Simulation summary

Compound  Symmetry  Functional  Result
VZrPt2S8  P3m1  optPBE-vdW  formation energy -0.89 eV per atom
Fe2PtPdNi4  Pmm2, No. 25  LDA  magnetic moment 1.17 μB per atom